Task: estimate the DFT (r2SCAN) result for tetragonal Sr$_{2}$GeO$_{4}$ (strontium orthogermanate) (I4/mmm, tetragonal).
Answer: median of the optical transition energies 10.11 eV

Q: What does DFT (r2SCAN) give for Mg2SiS4 (P-3m1)?
A: The median of the optical transition energies is 7.596 eV.

Task: estimate the DFT (r2SCAN) result for rhombohedral Bi$_{2}$LaInO$_{6}$ (R3, rhombohedral).
Answer: median of the optical transition energies 6.528 eV

Q: What does rev-vdW-DF2 give for InAlCl6 (C2) (+1.5% uniaxial strain along [100])?
A: The median of the optical transition energies is 8.871 eV, the elastic strain energy is 0.551 meV/atom and the uniaxial tensile stress (negative in compression) is 0.643 GPa.